First-principles data

- α-GaN, Ir_{i} center, charge 0, spin 1/2, about Cs symmetry, nucleus: Ir with 3 N at 1.99 to 2.44 Å and 5 Ga at 2.21 to 2.58 Å, part of the defect and with the most spin: hybrid DFT (HSE06) (remark: transition-metal guests' couplings missed their lab check; much of the isotropic part may be the PAW potential's error; the PAW potential made test molecules' isotropic parts too large; the orbital term is left out, and may be large; the isotropic part lacks core polarization; in a test radical the isotropic part was over 25% off the all-electron value) ¹⁹³Ir isotropic hyperfine parameter a -58.8 MHz
- wurtzite AlN [P63mc], Ir on Al's site, charge -1, spin 3/2, about C3v symmetry, nucleus: Ir with 4 N at 2.10 to 2.14 Å, part of the defect and with the most spin: DD-PBE0 on HSE06 geometries (remark: transition-metal guests' couplings missed their lab check; much of the isotropic part may be the PAW potential's error; the PAW potential made test molecules' isotropic parts too large; the orbital term is left out, and may be large; the isotropic part lacks core polarization) ¹⁹³Ir isotropic hyperfine parameter a -64.8 MHz
- m-HfO2, Ir_{Hf} center, charge -2, spin 1/2, about C1 symmetry, nucleus: Ir with 4 O at 1.93 to 2.08 Å and 1 Hf at 2.85 Å, part of the defect and with the most spin: hybrid DFT (HSE06) (remark: transition-metal guests' couplings missed their lab check; this charge is never the stable one; much of the isotropic part may be the PAW potential's error; the PAW potential made test molecules' isotropic parts too large; the orbital term is left out, and may be large; the isotropic part lacks core polarization; in a test radical the isotropic part was over 25% off the all-electron value) ¹⁹³Ir isotropic hyperfine parameter a -38.8 MHz